{"compound": "PaCe2Cs2S6", "space_group": "C2/m, no. 12", "method": "DFT-HSE06", "theoretical E_gap [eV]": 1.95}
{"compound": "Sn2GaBa", "space_group": "P21/m, no. 11", "method": "DFT-r2SCAN", "abs(CQ) for Ga [MHz]": 16.8, "position of the highest-frequency peak in the gallium NQR spectrum [MHz]": 8.38}